First-principles data

## clean (0001) surface of β-Si3N4, F atom (bonded to C; one of 2 alike) of intact adsorbed CHF3, coverage 0.67 per nm²
r2SCAN ΔSCF on r2SCAN+rVV10 geometries results
remark: its lab check passed, but had no case like this; the surface is metastable, as it has a lower form; at best metastable, as a reacted form is lower; less sure, as electrons probably drifted into a level that the hole pulls down
E_B(F 1s) (adsorbate-free surface E_vac = 0, calibrated to one experimental line): 695.09 eV

## clean GaAs(110), F atom (bonded to B; F-B 1.34 Å) of intact adsorbed BF3, coverage 0.74 per nm²
PBEsol ΔSCF on r2SCAN+rVV10 geometries results
remark: its lab check passed, but had no case like this
E_B(F 1s) (adsorbate-free surface E_vac = 0, calibrated to one experimental line): 690.92 eV

## clean h-La2O3(0001) surface, F atom (bonded to 3 La of the surface; F-surface La 2.45 to 2.60 Å; one of 2 alike) of reacted NF3 (split into NO (with O from the slab, on La and O) and 3 × F (on La)), coverage 0.83 per nm²
r2SCAN ΔSCF on r2SCAN+rVV10 geometries results
remark: its lab check passed, but had no case like this; other products may be lower; a little less sure, as it converged slowly
E_B(F 1s) (adsorbate-free surface E_vac = 0, calibrated to one experimental line): 688.09 eV

## bare Al(111), F atom (in F5W; bonded to W, and to Al of the surface; one of 3 alike) of the adsorbed product of the step WF6 → WF5* + F*, coverage 0.91 per nm²
PBEsol ΔSCF on r2SCAN+rVV10 geometries results
remark: its lab check passed, but had no case like this; the product may have lower forms
F 1s binding energy (referenced to the Fermi level, calibrated to one measured line): 685.46 eV

## bare AlN(10-10), F atom (bonded to C, and to Al of the surface; F-C 1.43 Å, F-surface Al 1.97 Å) of intact adsorbed hexafluoroacetylacetone (enol), coverage 1.08 per nm²
HSE06 ΔSCF on r2SCAN+rVV10 geometries results
remark: its lab check passed, but had no case like this; at best metastable, as a reacted form is lower
E_B(F 1s) (adsorbate-free surface E_vac = 0, calibrated to one experimental line): 693.93 eV

## La-doped HfO2/SiO2/Si(001), added F atom (bonded to 1 Si at 1.60 Å; 0.7 Å into the amorphous SiO2 from the Si/SiO2 interface at the channel's upper face) at a Si dangling bond (backed by two Si and one O) with added F (charge 0; 0.1 Å into the amorphous SiO2 from the Si/SiO2 interface at the channel's upper face) in a stack
HSE06 ΔSCF results
remark: atoms' shifts narrowly missed their lab check; one small model of the interface
F 1s BE (vs. Si VBM, calibrated to one measured peak): 685.31 eV

## hydroxylated wz-ZnO(0001) (5.6 μ-OH nm⁻²), F atom (bonded to Zn of the surface; accepting an H bond from O) of reacted NF3 (split into NO (with O from the slab, on O) and 3 × F (on Zn)), coverage 0.92 per nm²
PBEsol ΔSCF on r2SCAN+rVV10 geometries results
remark: its lab check passed, but had no case like this; the slab has an unscreened polarization field; the slab's own field lowers the top's lines by roughly 0.2 eV against the substrate's; other products may be lower
E_B(F 1s) (adsorbate-free surface E_vac = 0, calibrated to one experimental line): 686.98 eV

## amorphous InGaZnO4 with 6.9 OH per nm², F atom (in F4Mo; bonded to Mo) of the adsorbed product of the step O-H* + O-MoF5* → (O)2MoF4* + HF (earlier: MoF6 binds at O-H and loses F as HF), coverage 0.86 per nm²
HSE06 ΔSCF on r2SCAN+rVV10 geometries results
remark: its lab check passed, but had no case like this; one small patch, and a learned potential made the glass; the surface is metastable, as it has a lower form; the product may have lower forms
E_B(F 1s) (adsorbate-free surface E_vac = 0, calibrated to one experimental line): 690.58 eV

## Al2O3 layer on the (110) surface of In0.5Ga0.5As, added F atom (bonded to 1 Al at 1.79 Å; 2.2 Å into the amorphous Al2O3 from the interface) at an As dangling bond (backed by two Ga and one In) with added F (charge -2; 0.7 Å into the amorphous Al2O3 from the interface) in a stack
HSE06 ΔSCF results
remark: atoms' shifts narrowly missed their lab check; one small model of the interface; the alloy is an ordered stand-in; the passivant doesn't stay bonded at the defect; the defect has rebonded away from its first site
fluorine 1s core-electron binding energy (ref. In0.5Ga0.5As VBM, single-line experimental calibration): 683.89 eV

## fluorinated monoclinic HfO2(-111), with 18.3 F per nm², surface F atom (bonded to 2 Hf, and to Zr of the adsorbate; 0.8 Å below the adsorbate-free surface's top heavy atom) beside intact adsorbed ZrCl4, coverage 0.76 per nm²
r2SCAN ΔSCF on r2SCAN+rVV10 geometries results
remark: its lab check passed, but had no case like this; the surface is metastable, as it has a lower form; partly dissociated, with a bond stretched by over 18%
E_B(F 1s) (adsorbate-free surface E_vac = 0, calibrated to one experimental line): 692.60 eV

## Si(100)-(2×1):H,NH2 with one of each on every dimer and all NH2 along the same edge of the row, F atom (bonded to Si of the surface; one of 2 alike) of reacted SF6 (split into F4S (with no bond to the surface) and 2 × F (on Si)), coverage 0.85 per nm²
PBEsol ΔSCF on r2SCAN+rVV10 geometries results
remark: its lab check passed, but had no case like this; other products may be lower
E_B(F 1s) (adsorbate-free surface E_vac = 0, calibrated to one experimental line): 689.81 eV

## (2×1)-reconstructed Ge(100) surface with each dimer atom capped by one H, F atom (bonded to Ge of the surface; F-surface Ge 1.80 Å) of reacted XeF2 (split into Xe (with no bond to the surface) and 2 × F (on Ge)), coverage 0.78 per nm²
PBEsol ΔSCF on r2SCAN+rVV10 geometries results
remark: its lab check passed, but had no case like this; other products may be lower
E_B(F 1s) (adsorbate-free surface E_vac = 0, calibrated to one experimental line): 688.60 eV